{"formula": "reaction Ru(MeCp)2* → Ru(MeCp)* + (MeCp)* on Ru(0001) precovered with 1.3 (MeCp) per nm²", "case": "1.59 nm² of surface per periodic cell", "xc": "optB88-vdW//rev-vdW-DF2", "remark": "the same calculation in rev-vdW-DF2 missed its lab check on clean surfaces' barriers; the clean surface was searched harder than the layer; DFT didn't follow the whole path; the clean surface's value is doubtful", "transition-state destabilisation relative to the clean surface, both energies referenced to the gas (positive = less stable) [eV]": 0.44}
{"formula": "bond scission in (CH3)2NNH2* to give N(CH3)2* and NH2* on Mo(110) with a pre-existing CO adlayer of density 10.7 nm⁻²", "case": "1.12 nm² of surface per periodic cell", "xc": "RPBE//rev-vdW-DF2", "transition-state destabilisation relative to the clean surface, both energies referenced to the gas (positive = less stable) [eV]": 2.90}
{"formula": "the reaction Rh(C2H4)2(Cp)* → Rh(cyclo[CCHCHCHCH])(C2H4)2* + H* on Rh(211) precovered with 11.2 H per nm²", "case": "1.78 nm² cell", "xc": "optB88-vdW//rev-vdW-DF2", "remark": "the same calculation in rev-vdW-DF2 missed its lab check on clean surfaces' barriers; the clean surface was searched harder than the layer; the clean surface's value is doubtful", "transition-state destabilisation relative to the clean surface, both energies referenced to the gas (positive = less stable) [eV]": 1.06}